First-principles data

When InAlP₂ in the P-4m2 structure with 3.12% substitution of Al by Sn (3.4×10²⁰ cm⁻³) (ordered alloy, periodic dopants in charge state q = 0, undoped lattice parameters from r2SCAN, w/o SOC) is calculated with r2SCAN (remark: not checked against measurements; its carriers are neither clearly free nor bound), the Sn character at the bottom of the conduction band is 1.6 % and the CBM spin splitting (minority − majority) is 0.006 eV.